one excess Na atom in amorphous carbon hydrogenated to 36 at.% H, EF = Eg/2 above the VBM
functional: DD-PBE0 on r2SCAN geometries
remark: not checked against measurements; the glass is a bond-switching model
most stable charge state: 1 e

aniline adsorbed on bare Ir(111), coverage 0.98 per nm², intact
functional: rev-vdW-DF2
shortest bond from adsorbate C to surface Ir: 2.16 Å

bare Cu(111), reaction [C6H3N3]H* + RuO4 → [C6H3N3]ORuO2(OH)* at a full inhibitor layer of benzotriazole (bound by benzotriazole → C6H4N3* + ½ H2; 4.7 per nm²), 1.48 nm² cell, gas at 10 Pa
functional: transition-state theory on r2SCAN+rVV10
remark: not checked against measurements; from a constrained structure, not a true saddle; the adsorbed precursor is ionized, so this holds only at about one per cell; with estimated vibrations
log10 of the net rate per site in s⁻¹, ignoring competing reactions (150 °C): -0.3
log10 of the net rate per site in s⁻¹, ignoring competing reactions (250 °C): -0.1
log10 of the net rate per site in s⁻¹, ignoring competing reactions (350 °C): 0.1

Si, substitutional C next to N at an interstitial site (C_Si–N_i), charge 0, C1 symmetry, local vibrational mode: the 3rd highest of 5, mainly a stretch of Si-C
functional: DFT-r2SCAN
harmonic wavenumber: 687 cm-1
harmonic wavenumber (64-site cell, one k-point): 673 cm-1
harmonic wavenumber (¹⁵N in place of ¹⁴N at the defect's N): 686 cm-1
harmonic wavenumber (¹³C in place of ¹²C at the defect's C): 667 cm-1
harmonic wavenumber (³⁰Si in place of ²⁸Si at a Si 1.73 Å from the defect's N): 684 cm-1